Calculated properties

compound	space group	functional	result
BaLa2O4	#63	HSE06	cell parameter a 3.623 Å; cell parameter along the b axis 12.00 Å; unit cell dimension c 11.79 Å; mass density 6.209 g/cc; average nearest-neighbor distance 2.435 Å
Sc4O2SbTe	#187	SevenNet-0 (machine-learned potential)	compression modulus 94 GPa
InGaB2As4	#38	PET-MAD-S 1.6 (machine-learned potential)	lowest q = 0 optical phonon frequency ν_opt (minus sign if imaginary) 59.10 cm-1
Sn6S5Se	#164	PBEsol	second-order elastic constant C44 51.99 GPa; ν (Hill average) 0.270; longitudinal wave speed cL in a polycrystal 4.371 km s⁻¹; speed of sound (shear waves, polycrystal) 2.453 km s⁻¹; Debye temperature (elastic) 281.6 K
In2PSb	R3m	HSE06	lowest q = 0 optical phonon frequency ν_opt (minus sign if imaginary) 31.51 cm-1
GaAl2P2Sb	#119	LDA	calculated minimum direct band gap 0.996 eV
YSeH	#194	WC	average volume per atom 16.3 Å^3/atom
Ba2Ag2Cd2S5	#12	PBEsol	speed of sound (shear waves, polycrystal) 1.723 km s⁻¹; Debye temperature (elastic) 201.3 K